Computed values

rev-vdW-DF2 predicts that the (010) face of NiCoSi2 (Pmc2_1, no. 26) (23.0 Å thick film) has a density of states within about 0.2 eV of the Fermi level of 0.391 states/eV per atom.
PBE predicts that MgGaInO4 (R3m, no. 160) has a volume of 12.1 Å³/atom.
r2SCAN predicts that the (10-10) face of hcp Hf (P6_3/mmc, no. 194) (8.2 Å thick film) has a density of states within about 0.2 eV of the Fermi level of 1.281 states/eV per atom.
PBE predicts that the (001) face of W2Nb (I4/mmm, no. 139) (9.7 Å thick film) has a work function of 4.09 eV.
r2SCAN+D3(BJ)-ATM gives the (11-20) face of ilmenite SnMgO3 (8.0 Å thick film) a surface energy of 1.90 J/m2.
r2SCAN predicts that a neutral Ti-on-Zr antisite (site 1 of 3) in HfZr3Ti2N6 (Cm) (36-atom cell) has a density of states within about 0.4 eV of the Fermi level of 0.387 states/eV per atom.
LDA gives the neutral O vacancy (Vac_O) in VO2(R) (24-atom supercell) a mean outward shift of the defect site's first shell of neighbours of 0.323 Å and a largest shift of a host atom of 0.368 Å.
PBEsol gives the (010) surface of BiInS3 (P21/m) (3.9 Å film) an ionization energy of 5.92 eV.
r2SCAN+D3(BJ) predicts that a sheet of Hg3AsSe3SI (P63mc) (2 layers) (remark: doubtful) has an electron affinity of 3.91 eV.
PET-OMat-S (machine-learned potential) predicts that the (110) surface of rock-salt YBi (Fm-3m) (11.0 Å film) has a surface energy of 0.91 J/m2.
GFN1-xTB (tight binding) predicts that neutral Ge on the C site (Ge_C) in Si4Ge3C (P-43m, no. 215) (64-atom supercell) has a density of states within about 0.4 eV of the Fermi level of 0.148 states/eV per atom.
PBE+D4 predicts that CuAu-ordered InGaP2 (P-4m2) has a volume of 22.7 Å³/atom.